{"compound": "triclinic F₇Re", "space_group": "P1̄", "method": "r2SCAN+rVV10", "energy above hull (E_hull) [meV per atom]": 0.0, "atomization energy per atom [eV per atom]": 4.04, "ρ_calc [g/cm³]": 5.26, "E_form (SOC) [eV per atom]": -2.258, "observed": "F7Re (cubic, Im-3m): density 4.32 g/cm³ (298 K)"}
{"compound": "monoclinic NdO₁₂P₄Rb", "space_group": "P2₁/c", "method": "r2SCAN", "formation energy from the elements [eV per atom]": -2.66}
{"compound": "triclinic C₁₁H₁₇ClPd", "space_group": "P1̄", "method": "r2SCAN+rVV10", "mean Bader charge on palladium atoms [e]": 0.49, "mean Bader charge on carbon atoms [e]": -0.02, "mean Bader charge on hydrogen atoms [e]": 0.02, "mean Bader charge on chlorine atoms [e]": -0.57}
{"compound": "Mn4Co8GeSi3", "space_group": "R-3m", "method": "r2SCAN", "plasma frequency [eV]": 4.44, "v_F,rms [×10⁵ m/s]": 5.57, "λ × ρ_0 [×10⁻¹⁶ Ω m²]": 14.6, "ω_p,min [eV]": 4.11, "largest intraband plasma frequency [eV]": 4.59, "product of bulk resistivity and mean free path (ρ_0λ) along the optimal axis [×10⁻¹⁶ Ω m²]": 13.6}